Calculated properties

- clean (0001) surface of cobalt, reaction Hf(NO3)4 → HfN4O12* (with its ring open), 0.84 nm² cell: rev-vdW-DF2//r²SCAN+rVV10 (remark: not checked against measurements) annealed-surface reaction energy, separated reactants to adsorbed products -4.05 eV
- gas-phase reaction SiCl3(CH2CH2CH3) + HOSiH2OSiH2OH → SiCl2(CH2CH2CH3)(OSiH2OSiH2OH) + HCl, second reactant: a molecular model of a pair of neighbouring silanols; surface modeled: silica: ωB97M-V//ωB97X-D3(BJ) (remark: not checked against measurements; a proton relay through the neighboring OH wasn't searched, and can be far lower; part of the path wasn't followed, so the barrier may be higher) enthalpy of activation at 298 K (singlet pathway, from separated reactants) 49.8 kJ/mol
- gas-phase dissociative ionization e⁻ + Nb(NtBu)(OH)3 → Nb(OH)3⁺ + NtBu + 2 e⁻: r²SCAN-D4//ωB97X-D3(BJ) (remark: not checked against measurements) 0 K thermochemical threshold energy 11.86 eV
- HI adsorbed on bare Ru(0001), coverage 0.99 per nm², intact: rev-vdW-DF2 (remark: the same calculation in r2SCAN+rVV10 missed its lab check; at best metastable, as a reacted form is lower in r2SCAN+rVV10) adsorption energy E_ads (negative = exothermic) -0.78 eV
- (001) face of silicon (2×1 structure, rest of the surface covered with H), band of the wag of SiH2 bonded to two Si (mixed with the bend of SiH bonded to Cl and two Si; one mode per cell) at the reacting site before the step Cl* + H* → HCl(g) (with one atom from each of two neighbouring top atoms that aren't dimerised (SiH-Cl and SiH-H); each site atom also has an outer H), 2.4 nm² cell: rev-vdW-DF2 (remark: not checked against measurements) integrated IR absorption intensity per cell, polarised along the surface normal 0.0 km/mol
- amorphous In-Ga-Zn oxide (In:Ga:Zn = 2:1:2), O atom (bonded to 3 In and 1 Zn; 2.96 Å from the defect) at an O vacancy holding one H (charge +1; as H on metal; the missing O was bonded to 2 In and 2 Zn; nearest metals In at 2.1 Å, In at 2.3 Å, Zn at 2.5 Å, Zn at 3.1 Å and In at 3.7 Å): HSE06 on r²SCAN geometries (remark: such values missed their lab check; a learned potential made the glass) ¹⁷O NMR quadrupolar coupling parameter C_Q -3.47 MHz
- ion-pair dissociation of gaseous SnS into Sn⁺ and S⁻ by electron impact: r²SCAN-D4//ωB97X-D3(BJ) (remark: not checked against measurements) 0 K thermochemical threshold energy 10.04 eV
- gaseous B2Br4, name: diboron tetrabromide: ωB97X-D3(BJ) internuclear distance of the B–Br bond 1.895 angstrom, B–B separation 1.673 angstrom
- the gas-phase dissociative ionization e⁻ + SiHFI → SiHI⁺ + F + 2 e⁻: PBE0-D3(BJ)//ωB97X-D3(BJ) (remark: not checked against measurements) 0 K thermochemical threshold energy 13.69 eV
- gas-phase reaction BiH2(NEt2) → BiH3 + EtN=CHMe: ωB97M(2)//PBE0-D3(BJ) (remark: not checked against measurements) single-step enthalpy barrier at 298 K 250.1 kJ/mol
- Ir in Fm-3m, free-standing 1.78 nm thick (111) film, 8 atomic layers, with 7.8 F atoms/nm² adsorbed in an ordered layer on the top face: r2SCAN meta-GGA electronic density of states D(EF) per atom of the conducting material 0.869 states/(eV atom)
- amorphous In-Ga-Zn oxide (In:Ga:Zn = 3:1:2), In atom (neighbours O at 2.03, 2.08, 2.10, 2.16 and 2.49 Å; nearest metal Zn at 3.25 Å), defect-free, quenched sample 3: HSE06 ΔSCF on r²SCAN geometries (remark: not checked against measurements; a learned potential made the glass) In 3d core-level binding energy shift relative to the In average in the defect-free film -0.14 eV
- gas-phase reaction TeH(OtBu) → Te + tBuOH: transition-state theory on r²SCAN-D4//PBE0-D3(BJ) (remark: not checked against measurements; the products need a change of spin) log10 of the HPL rate constant k∞ in s⁻¹ at 200 °C -3.4, log10 of the HPL rate constant k∞ in s⁻¹ at 300 °C -0.5, log10 of the HPL rate constant k∞ in s⁻¹ at 400 °C 1.5
- the reaction SiH3CH3* → CH3* + SiH3* on Sc/Si-terminated ScSi(010) (axes c < a < b): harmonic transition-state theory on r²SCAN+rVV10//rev-vdW-DF2 (remark: the same calculation in rev-vdW-DF2 missed its lab check on barriers; the program warned about an electronic state) log10 of the reverse rate constant in s⁻¹ at 300 °C, per site at unit coverages 7.3
- clean MgO(100) surface, reaction Mg* + 2 HCl(g) + 2 PMe3(g) → Mg vacancy holding 2 H + MgCl2(PMe3)2(g) at a top Mg atom (originally bonded to 5 O), 1.41 nm² cell: HSE06-D3(BJ)//r²SCAN+rVV10 (remark: not checked against measurements) overall reaction energy, normalised to the number of atoms removed -0.97 eV
- α-cristobalite SiO2(101) with 4.9 single silanols per nm², surface O atom (bonded to Si, and to Sn of the adsorbate; 0.4 Å below the adsorbate-free surface's top heavy atom) beside the adsorbed product of the step O-Sn(NMe2)3* + H → O-Sn(NMe2)2* + HNMe2 (earlier: Sn(NMe2)4 binds at O-H and loses NMe2 as HNMe2), coverage 0.61 per nm²: r²SCAN on r²SCAN+rVV10 geometries (remark: the product may have lower forms) ground-state Bader charge of O -1.49 e, Bader charge on core-ionised O, counting the hole's positive charge -0.86 e
- (100)-oriented germanium (2x1 reconstruction, each dimer atom passivated by one hydrogen atom), ordered monolayer of the alkene C20H40 (Ge-H* + R-CH=CH2 → Ge-CH2CH2R*, R = octadecyl), 3.13 molecules per nm², 1 per cell: rev-vdW-DF2 (remark: not checked against measurements) reaction energy per molecule relative to the uncoated surface and gas-phase molecules (negative = favorable) -2.85 eV, SAM formation energy per area vs the unfunctionalized surface and gas-phase precursor (favorable when negative) -8.9 eV/nm²
- aqueous cleavage of the Ga-O bond of Ga(OH)2(H2O)-OZn(OH)(H2O)2 (a cluster model of an oxide of In, Ga, Zn or Sn, such as IGZO or ITO) by F⁻, 3 further explicit waters, etchant at 1 mol/L, a path on which the metal first binds the new group: ωB97M-V/SMD//B3LYP-D4 (remark: this method missed its lab check; includes the metal's uptake of water; the metal may hold too few waters; forms with a further bridge, which can be much lower, were left out) Gibbs energy change ΔG for forming the prereaction complex from the separated reactants at 25 °C 3.4 kJ/mol, Gibbs free energy change at 25 °C from the separated reactants to transition state 1 (Ga-F bond-forming step) 26.3 kJ/mol, ΔG of the intermediate vs. separated reactants (bond intact, new ligand other than H2O on the metal, 25 °C) 4.1 kJ/mol, ΔG(isolated reactants → transition state 2) for cleavage of the Ga–O bond at 25 °C 27.8 kJ/mol, ΔG of the product complex vs. separated reactants (25 °C) 21.5 kJ/mol
- amorphous In-Ga-Zn oxide (In:Ga:Zn = 4:2:3), O atom (bonded to 1 In and 2 Zn; 3.63 Å from the defect) at an O vacancy (charge +2; the missing O was bonded to 2 In, 1 Ga and 1 Zn; nearest metals Ga at 2.1 Å, In at 2.4 Å, In at 2.5 Å, Zn at 2.7 Å and In at 3.0 Å): HSE06 on r²SCAN geometries (remark: such values missed their lab check; a learned potential made the glass) ¹⁷O NMR quadrupolar coupling parameter C_Q 5.71 MHz
- SiH2OC(CH3)(CHC(CH3)(O)) adsorbed on Rh(211): rev-vdW-DF2 (remark: some starts fell apart, so it may be short-lived) oxygen–silicon bond length in the adsorbate 1.68 angstrom, longest intra-adsorbate Si-H bond length 1.84 angstrom
- solid CoO in Fm-3m, etch reaction CoO(s) + 2 Hhfac(g) → Co(hfac)2(g) + H2O(g): RPBE//r²SCAN+rVV10 (remark: only r2SCAN+rVV10 has a lab check's verdict; another spin state is close in energy) overall reaction energy, normalised to the number of atoms removed -0.78 eV
- gas-phase reaction Co(CH2CHCH2)(CO)3 + N2H4 → Co(NH2NH)(CO)3 + CH3CHCH2: ωB97M-V//ωB97X-D3(BJ) (remark: this method missed its lab check on activation energies) enthalpy of activation at 298 K (singlet pathway, from separated reactants) 99.4 kJ/mol
- bare GaN(10-10), surface Ga atom (bonded to 3 N, and to O of the adsorbate; 0.1 Å above the adsorbate-free surface's top heavy atom) beside reacted EtOH (split into C2H5O (on Ga) and H (on N)), coverage 1.01 per nm²: PBEsol ΔSCF on r²SCAN+rVV10 geometries (remark: its lab check passed, but had no case like this; its calibration, in a metal, may not carry over; other products may be lower) Ga 2p3/2 core-electron binding energy (CEBE) from the adsorbate-free substrate's vacuum level on a scale anchored to one measured line 1121.65 eV
- wurtzite-type AlN with boron substituted on 16.7% of the cation sites, stress-free, one quasi-random Al40B8N48 cell: r²SCAN+rVV10 cell volume normalised by the number of cation sites 19.10 Å^3, c/a axial ratio 1.604, average internal parameter u 0.3813
- Cl adatom on Mo(110): RPBE (remark: the same calculation in r2SCAN+rVV10 missed its lab check on barriers) adatom migration barrier for hopping in the most favourable direction 0.136 eV
- otherwise H-covered Si(110), reaction F* + H* → HF(g) (recombinative desorption) at two bonded surface atoms (Ge-F and Ge-H), 1.25 nm² cell: HSE06-D3(BJ)//r²SCAN+rVV10 with a ωB97M-V cluster correction (remark: r2SCAN+rVV10 missed its lab check on barriers) activation energy 2.30 eV, Ea,rev (from adsorbed products) 0.66 eV
- a-InGaZnO (In:Ga:Zn = 10:1:1), O atom (bonded to 4 In at 2.11 to 2.36 Å), defect-free, quenched sample 4: r²SCAN with semicore states (remark: such values missed their lab check; a learned potential made the glass) ¹⁷O NMR quadrupolar coupling parameter C_Q 2.64 MHz
- α-AlF3(01-12) at its fivefold site, ligand transfer F* + BBr3 → Br* + BFBr2, which hands Br to a top Al atom (originally bonded to 5 F), 1.92 nm² cell: r²SCAN+rVV10 (remark: the ligand ends on another atom) Br-Al distance in the product between the atoms that were meant to bond 4.07 Å
- Ni/1T-SnS2 monolayer with one upper-face S monovacancy (one Ni atom, no substrate), where it lands from above: r²SCAN+rVV10 (remark: this method missed its lab check) Δz from the sheet mid-plane (positive upward) 1.87 angstrom
- beta-SiC, Fe_{C} center, neutral, Fe relaxed off the site, like an interstitial beside a vacancy, 1e20 defects/cm³: HSE06 (partly with r²SCAN force constants) + T-matrix and Boltzmann transport (remark: the same calculation in r2SCAN missed its lab check; from a small supercell, whose images affect the defect strongly) average defect scattering rate of 2 THz phonons from mass contrast alone 0.18 ns⁻¹, average defect scattering rate of 3 THz phonons from mass contrast alone 1.1 ns⁻¹, average defect scattering rate of 4 THz phonons from mass contrast alone 4.6 ns⁻¹, average defect scattering rate of 6 THz phonons from mass contrast alone 60 ns⁻¹, average defect scattering rate of 8 THz phonons from mass contrast alone 120 ns⁻¹, average defect scattering rate of 12 THz phonons from mass contrast alone 45 ns⁻¹
- gas-phase reaction Hf(NH2)3(NMe2) → Hf(NH2)2(NMe2) + NH2: PBE0-D3(BJ) (remark: a structure keeps a stray imaginary mode) r(Hf-N), leaving ligand, reactant geometry 2.041 angstrom, sum of Wiberg-Mayer bond orders to the leaving ligand 1.00, relaxed force constant of the bond that breaks 299 N/m, q_Bader(LG), reactant (LG = leaving group) -0.64 e, electronic bond dissociation energy without fragment relaxation 459 kJ/mol
- indium zinc oxide (amorphous, 1 In per 5 Zn), O atom (bonded to 4 Zn; 3.53 Å from the defect) at interstitial H (charge -1; as a hydroxyl; nearest metals Zn at 2.4 Å, Zn at 2.5 Å, In at 2.6 Å, Zn at 2.7 Å and In at 2.9 Å): HSE06 on r²SCAN geometries (remark: such values missed their lab check; a learned potential made the glass; it may ionize in a larger cell; metals trap two of the electrons, and in HSE06 such forms are almost never as stable as charge +1) ¹⁷O NMR quadrupolar coupling parameter C_Q -0.97 MHz